[DFT (r2SCAN)] orthorhombic Ru6FeTa5 (space group Immm): mean Bader atomic volume of tantalum = 13.1 Å^3, mean Bader atomic volume of iron = 12.2 Å^3, mean Bader atomic volume of ruthenium = 17.8 Å^3
[DFT (r2SCAN)] Pd2PtGe (space group P4/mmm): mean Bader atomic volume of palladium = 14.7 Å^3, mean Bader atomic volume of platinum = 17.4 Å^3, mean Bader atomic volume of germanium = 12.9 Å^3
[DFT (r2SCAN)] tetragonal SnPd2BaAs (space group P4/nmm): mean Bader atomic volume of barium = 24.9 Å^3, mean Bader atomic volume of palladium = 21.3 Å^3, mean Bader atomic volume of tin = 23.3 Å^3, mean Bader atomic volume of arsenic = 21.6 Å^3
[DFT (r2SCAN)] Ag3NbS4 (space group Pmn21): mean Bader atomic volume of silver = 21.8 Å^3, mean Bader atomic volume of niobium = 14.8 Å^3, mean Bader atomic volume of sulfur = 26.8 Å^3
[DFT (r2SCAN)] PdCrTeO6 (space group P42nm): mean Bader atomic volume of palladium = 12.0 Å^3, mean Bader atomic volume of chromium = 7.7 Å^3, mean Bader atomic volume of tellurium = 8.9 Å^3, mean Bader atomic volume of oxygen = 11.6 Å^3
[DFT (r2SCAN)] orthorhombic MnCa2S3 (space group Pnma): mean Bader atomic volume of calcium = 13.7 Å^3, mean Bader atomic volume of manganese = 12.7 Å^3, mean Bader atomic volume of sulfur = 29.9 Å^3
[DFT (r2SCAN)] hexagonal Pd6Ca2As3 (space group P-62m): mean Bader atomic volume of calcium = 13.4 Å^3, mean Bader atomic volume of palladium = 19.5 Å^3, mean Bader atomic volume of arsenic = 19.9 Å^3
[DFT (r2SCAN)] orthorhombic PtRhRuTi (space group Pmmm): mean Bader atomic volume of titanium = 8.8 Å^3, mean Bader atomic volume of ruthenium = 15.2 Å^3, mean Bader atomic volume of rhodium = 15.3 Å^3, mean Bader atomic volume of platinum = 17.7 Å^3
[DFT (r2SCAN)] orthorhombic AlZn2Ir2NiHf3 (space group Amm2): mean Bader atomic volume of hafnium = 13.3 Å^3, mean Bader atomic volume of nickel = 18.6 Å^3, mean Bader atomic volume of iridium = 24.9 Å^3, mean Bader atomic volume of zinc = 14.6 Å^3, mean Bader atomic volume of aluminum = 8.4 Å^3
[DFT (r2SCAN)] hexagonal Al3CuNi2Zr3 (space group P-62m): mean Bader atomic volume of zirconium = 14.6 Å^3, mean Bader atomic volume of nickel = 20.9 Å^3, mean Bader atomic volume of copper = 23.6 Å^3, mean Bader atomic volume of aluminum = 11.9 Å^3
[DFT (r2SCAN)] monoclinic Cu2Y4S (space group C2/m): mean Bader atomic volume of yttrium = 20.0 Å^3, mean Bader atomic volume of copper = 29.6 Å^3, mean Bader atomic volume of sulfur = 26.7 Å^3
[r²SCAN+rVV10] trigonal Co2NiTe6 (space group P-31m): mean Bader atomic volume of nickel = 12.6 Å^3, mean Bader atomic volume of cobalt = 12.1 Å^3, mean Bader atomic volume of tellurium = 27.7 Å^3
[DFT (r2SCAN)] Hf2PdZnGe2 (space group Pmc21): mean Bader atomic volume of hafnium = 14.9 Å^3, mean Bader atomic volume of palladium = 18.7 Å^3, mean Bader atomic volume of zinc = 13.8 Å^3, mean Bader atomic volume of germanium = 19.1 Å^3
[DFT (r2SCAN)] orthorhombic Bi2Pd8Sb (space group Immm): mean Bader atomic volume of palladium = 17.0 Å^3, mean Bader atomic volume of bismuth = 21.6 Å^3, mean Bader atomic volume of antimony = 17.2 Å^3
[r²SCAN+rVV10] orthorhombic K3WOS4H (space group Pmn21): mean Bader atomic volume of potassium = 20.8 Å^3, mean Bader atomic volume of tungsten = 14.2 Å^3, mean Bader atomic volume of oxygen = 16.7 Å^3, mean Bader atomic volume of hydrogen = 6.3 Å^3, mean Bader atomic volume of sulfur = 35.6 Å^3
[DFT (r2SCAN)] rhombohedral AgPd8Ca3 (space group R3m): mean Bader atomic volume of calcium = 13.2 Å^3, mean Bader atomic volume of palladium = 19.9 Å^3, mean Bader atomic volume of silver = 20.1 Å^3